{"compound": "am-InGaZnO₄", "system": "O atom (bonded to 2 In and 1 Ga; 3.65 Å from the defect) at interstitial H (charge +1; as a hydroxyl; nearest metals Zn at 2.2 Å, Ga at 2.3 Å, In at 2.4 Å, In at 2.6 Å and Zn at 2.7 Å)", "method": "DFT (r2SCAN)", "remark": "not checked against measurements; a learned potential made the glass; without the cell's charged background, about 0.2 eV higher per unit of positive charge; with the core hole its sign may differ", "initial-state O 1s binding-energy shift (relative to its element's mean in the defect-free film) [eV]": -0.34, "initial-state O 1s binding-energy shift (relative to the same atom without the defect) [eV]": 0.24}